Calculated properties

According to HSE06 ΔSCF on r2SCAN+rVV10 geometries, an N atom (in C9H24HfN3; bonded to 2 C and Hf; one of 2 alike) of the adsorbed product of the step Hf(NEtMe)4 → Hf(NEtMe)3* + NEtMe* on clean Si(100)-p(2×2) surface with asymmetric dimers (coverage 0.85 per nm²) (remark: not checked against measurements; the product may have lower forms) has a change in N 1s binding energy from its value for N bonded to 2 C and one Hf in tetrakis(ethylmethylamido)hafnium(IV) vapour of 0.64 eV. According to scalar-relativistic Hartree-Fock, an isolated pair of neutral Ca and Pb atoms (lowest electronic state found, relative to the separate atoms) (remark: not checked against measurements) has an interatomic potential at 0.7 Å of 759.3 eV, an interatomic potential at 0.8 Å of 464.8 eV and an interatomic potential at 0.9 Å of 298.1 eV. According to ωB97M(2)//PBE0-D3(BJ), the gas-phase reaction SiMe3(OMe) → SiMe2(OMe) + Me has a bond dissociation energy at 298 K (as an enthalpy) of 396.2 kJ/mol. At the r2SCAN with HSE06 band edges level, an interstitial copper atom in ferroelectric LiNbO3 (remark: a lower state may be missing; less sure for a partly filled d or f shell; an unsure finite-size correction; the carriers may be the host's own; a charge may not be stable; the host's gap is unsure; the guest may have taken a host atom's site) shows a transition level ε(5+/4+) measured from the VBM of 0.60 eV and a transition level ε(5+/4+) measured down from the CBM of 4.43 eV. At the rev-vdW-DF2 level, CH3/C54-TiSi2(131) (Si/Ti-terminated, axis convention a < b < c) (remark: this method missed its lab check on binding energies) shows a harmonic ΔG_ads at 200 °C, 10 Pa of -1.07 eV, a harmonic ΔG_ads at 300 °C, 10 Pa of -0.82 eV and a harmonic ΔG_ads at 400 °C, 10 Pa of -0.58 eV. According to PBEsol, Mo (Im-3m, No. 229) (in shear on (110) along [1-10], other stresses relaxed) has a true (Cauchy) shear stress when sheared by 17.5% of 18.4 GPa, a true (Cauchy) shear stress when sheared by 18.4% of 17.8 GPa, a true (Cauchy) shear stress when sheared by 19.2% of 16.9 GPa and a true (Cauchy) shear stress when sheared by 21% of 14.9 GPa. At the scalar-relativistic ωB97M-V level, the rubidium–strontium neutral-atom pair in isolation (lowest electronic state found, head-on collision, by centre-of-mass energy) (remark: not checked against measurements) shows a closest-approach distance at 1 eV of 3.091 Å, a closest-approach distance at 3 eV of 2.475 Å, a closest-approach distance at 10 eV of 1.954 Å, a closest-approach distance at 30 eV of 1.573 Å, a closest-approach distance at 100 eV of 1.204 Å and a closest-approach distance at 300 eV of 0.900 Å. At the ωB97M-V//r2SCAN+rVV10 level, the reaction Ni* + F* + Hacac(g) → Ni(acac)* + HF(g) at a top Ni atom (originally bonded to 5 F) on NiF2(110) (1.20 nm² cell) (remark: not checked against measurements) shows a reaction energy for uptake of the ligand of -0.74 eV. According to transition-state theory on HSE06-D3(BJ)//r2SCAN+rVV10 with a ωB97M-V cluster correction, the reaction Si2H6(g) → SiH3* + SiH3* (dissociative adsorption; SiH3 goes to the Si atom and SiH3 to the Ge atom) at the two atoms of one dimer (bare Si and bare Ge) on H-terminated Si0.5Ge0.5(001)-(2×1) apart from the reaction site, pseudomorphically strained to Si (−2.0%) (2.36 nm² cell) (remark: r2SCAN+rVV10 missed its lab check on barriers; one random arrangement of the alloy) has a log10(rate/s⁻¹) per free site from the gas at 1 Torr, 400 °C of -1.0, a log10(rate/s⁻¹) per free site from the gas at 1 Torr, 600 °C of -0.3, a log10(rate/s⁻¹) per free site from the gas at 1 Torr, 800 °C of 0.2, a log10(rate/s⁻¹) per free site from the gas at 1 Torr, 1000 °C of 0.6, a log10 of the rate constant in s⁻¹ from the adsorbed state at 400 °C of 5.1 and a log10 of the rate constant in s⁻¹ from the adsorbed state at 600 °C of 6.8. According to HSE06 ΔSCF on r2SCAN+rVV10 geometries, an I atom (bonded to Ti; accepting an H bond from O; one of 2 alike) of intact adsorbed TiI4 on amorphous SiO2 surface at a coverage of 4.1 OH per nm² (coverage 0.69 per nm²) (remark: its lab check passed, but had no case like this; one small patch, and a learned potential made the glass; the surface is metastable, as it has a lower form) has an I 3d5/2 binding energy (referenced to the vacuum level of the adsorbate-free surface, calibrated to one measured line) of 624.81 eV. At the r²SCAN level, an In atom (bonded to 5 O; 3.73 Å from the defect) at an O vacancy (charge +2; the missing O was bonded to 3 In and 1 Ga; nearest metals In at 2.2 Å, In at 2.3 Å, Ga at 2.3 Å, In at 2.7 Å and In at 3.4 Å) in InGaZnO4 (amorphous, quench rate = 270 K/ps) (remark: such values missed their lab check, which had only other elements; a learned potential made the glass; the structure isn't a minimum in HSE06) shows an indium-115 quadrupolar coupling C_Q of -212 MHz and a η (EFG) of 0.75. According to ωB97M-V//ωB97X-D3(BJ), the gas-phase dissociative ionization e⁻ + GaCl3(NHMe2) → GaCl2(NHMe2) + Cl⁺ + 2 e⁻ (remark: not checked against measurements) has an Eth (thermochemical, 0 K) of 17.53 eV. According to HSE06 on r2SCAN+rVV10 geometries, rock salt AlN with Mg on 25% of the cation sites and Mo on 8.33% of the cation sites (stress-free, one quasi-random Al32Mg12Mo4N48 cell) (remark: not checked against measurements) has a valence-band maximum relative to that of the wurtzite phase, aligned at the anions of -0.58 eV and a conduction band edge position relative to the wurtzite conduction band edge, aligned at the anions of 0.03 eV. According to LAK + Boltzmann transport with a constant mean free path, Sr2PbGe2 (Cmmm, No. 65) (r2SCAN structure, axes a < c < b) (remark: the same calculation in r2SCAN missed its lab check; a component's sign depends on the scattering that is assumed) has an ordinary Hall coefficient R0 at 295 K in a weak field parallel to a (negative for electron-like carriers) of 5.71 ×10⁻¹⁰ m³/C, a normal Hall coefficient at 295 K (low field along b, negative for n-type conduction) of 0.538 ×10⁻¹⁰ m³/C, a 295 K low-field ordinary Hall coefficient (B along c, electrons negative, holes positive) of 6.20 ×10⁻¹⁰ m³/C and an ordinary ⟨RH⟩ (295 K, B → 0, orientation average) of 4.15 ×10⁻¹⁰ m³/C. At the DD-r2SCAN level, a complex of a nitrogen vacancy and a scandium-for-gallium substitution in GaN (net spin 1 μB at charge +2 and 0 μB at charge +1) shows a mass-weighted lattice relaxation ΔQ between the +2 and +1 charge states of 3.57 amu^½ Å and a largest atom displacement on changing charge state, +2/+1 of 0.27 Å. At the r2SCAN+rVV10 level, epitaxial Pt strained to the in-plane lattice of Mg(0001) (remark: this method missed its lab check on wetting) shows an energy cost per film atom of growing monolayer 1 from strain-free bulk metal (negative when wetting is favoured) of 0.11 eV, an energy cost per atom of growing monolayer 2 from strain-free bulk metal of 1.03 eV, an energy cost per atom of growing monolayer 3 from strain-free bulk metal of 0.14 eV, a γ(1 ML/substrate) − γ(bare substrate), with μ_metal = E_bulk of 0.20 J m⁻², an Eb(1 ML) = (E_slab + N E_atom − EML/slab)/N of 6.00 eV and an energy per film atom to move the first monolayer from on top of the substrate to just below its top layer of -1.10 eV.